DFT results

Si0.5Ge0.5(100)-(2×1), with one Cl on each dimer atom, etch step (*Ge)2(*GeCl)SiCl + HCl(g) → (*Ge)2SiCl2 + *GeHCl (HCl breaking the Si-Ge dimer bond), at the Si that starts bonded to Cl at 2.04, Ge at 2.38, Ge at 2.39 and Ge at 2.46 Å, whose 2.46 Å bond breaks, 1.22 nm² cell | r2SCAN+rVV10 (remark: one random arrangement of the alloy) | Si-Cl distance at the transition state (a bond that the reaction forms) 2.31 Å | Ge-H distance at the transition state (a bond that the reaction forms) 1.97 Å | Cl-H distance at the transition state (a bond that the reaction breaks) 1.42 Å | Si-Ge distance at the transition state (a bond that the reaction breaks) 2.98 Å | lower bound on the transition state's imaginary frequency 778 cm-1
a-Si2N2O (1.7 NH2 nm⁻², 3.4 OH nm⁻², 3.4 NH nm⁻²), etch step (*NH)2(*O)SiF + HCl(g) → (*NH)(*O)SiClF + *NH2 (HCl breaking the Si-N back bond), site: Si, initial bonds (Å): F 1.59, O 1.64, N 1.69, N 1.71, bond broken: 1.71 Å, cell area: 1.18 nm² | r2SCAN+rVV10 (remark: one patch of a glass that a learned potential made; one site of one small amorphous model; the saddle covers only a later part of the step; the surface is metastable, as it has a lower form) | Si-Cl distance at the transition state (a bond that the reaction forms) 2.44 Å | N-H distance at the transition state (a bond that the reaction forms) 1.03 Å | Cl-H distance at the transition state (a bond that the reaction breaks) 2.18 Å | Si-N distance at the transition state (a bond that the reaction breaks) 1.88 Å
(110) face of silicon in which every outermost atom carries one hydrogen atom, reaction Si-H* + SnCl4 → Si-Cl* + SnHCl3, 1.25 nm² periodic slab model | r2SCAN+rVV10 | Si-Cl distance at the transition state (a bond that the reaction forms) 2.53 Å | Sn-H distance at the transition state (a bond that the reaction forms) 1.86 Å | Si-H distance at the transition state (a bond that the reaction breaks) 1.91 Å | Sn-Cl distance at the transition state (a bond that the reaction breaks) 2.57 Å | lower bound on the transition state's imaginary frequency 147 cm-1 | zero-point correction to the transition-state energy (relative to the separated reactants) -0.05 eV
clean Cu(111) surface, reaction Si(nPr)Cl3 → Si(nPr)Cl2* + Cl* (Si(nPr)Cl3 = trichloro(propyl)silane), 0.88 nm² periodic slab model | r2SCAN+rVV10 | Si-Cl distance at the transition state (a bond that the reaction breaks) 2.22 Å | lower bound on the transition state's imaginary frequency 154 cm-1 | zero-point correction to the transition-state energy (relative to the separated reactants) -0.05 eV
a-Si3N4 with coverages of 4.3 nm⁻² for F and 4.3 nm⁻² for NH, etch step (*N)3SiF + HCl(g) → (*N)2SiClF + *NH (HCl breaking the Si-N back bond), cleavage of the 1.77 Å bond of the Si initially coordinated by F at 1.58 Å and N at 1.73, 1.77 and 1.80 Å, cell area 1.16 nm² | r2SCAN+rVV10 (remark: one patch of a glass that a learned potential made; one site of one small amorphous model; the saddle covers only a later part of the step; the surface is metastable, as it has a lower form) | Si-Cl distance at the transition state (a bond that the reaction forms) 2.59 Å | N-H distance at the transition state (a bond that the reaction forms) 1.05 Å | Cl-H distance at the transition state (a bond that the reaction breaks) 2.08 Å | Si-N distance at the transition state (a bond that the reaction breaks) 1.91 Å
clean Ru(0001) surface, reaction SiMe2Cl2 → SiC2H6* + Cl* + Cl* (SiMe2Cl2 = dichlorodimethylsilane), 1.01 nm² periodic slab model | r2SCAN+rVV10 | Si-Cl distance at the transition state (a bond that the reaction breaks) 2.19 Å | lower bound on the transition state's imaginary frequency 174 cm-1
a-SiO2 slab carrying 1.4 free OH per nm² of surface, etch step (*O)2SiF2 + HCl(g) → (*O)SiClF2 + *OH (HCl breaking the Si-O back bond; once the site has reacted with 1 HF), fourfold-coordinated Si, initially 1.58/1.58 Å from its F neighbors and 1.59/1.60 Å from its O neighbors, 1.60 Å bond dissociates, 1.45 nm² simulation cell | r2SCAN+rVV10 (remark: one patch of a glass that a learned potential made; one site of one small amorphous model; the surface is metastable, as it has a lower form) | Si-Cl distance at the transition state (a bond that the reaction forms) 2.49 Å | O-H distance at the transition state (a bond that the reaction forms) 1.11 Å | Cl-H distance at the transition state (a bond that the reaction breaks) 1.65 Å | Si-O distance at the transition state (a bond that the reaction breaks) 1.72 Å | lower bound on the transition state's imaginary frequency 361 cm-1
Mo(110) clean surface, reaction SiCl4 → SiCl3* + Cl* (dissociative adsorption), 1.12 nm² simulation cell | r2SCAN+rVV10 | Si-Cl distance at the transition state (a bond that the reaction breaks) 2.06 Å | lower bound on the transition state's imaginary frequency 136 cm-1
4H-SiC(0001), with one H on each top Si atom, reaction Si-H* + HfCl4 → Si-Cl* + HfHCl3, 0.98 nm² cell | r2SCAN+rVV10 (remark: on the hexagonally stacked one of this polytype's two terraces) | Si-Cl distance at the transition state (a bond that the reaction forms) 2.60 Å | Hf-H distance at the transition state (a bond that the reaction forms) 2.01 Å | Si-H distance at the transition state (a bond that the reaction breaks) 1.68 Å | Hf-Cl distance at the transition state (a bond that the reaction breaks) 2.49 Å | lower bound on the transition state's imaginary frequency 85 cm-1 | zero-point correction to the transition-state energy (relative to the separated reactants) -0.01 eV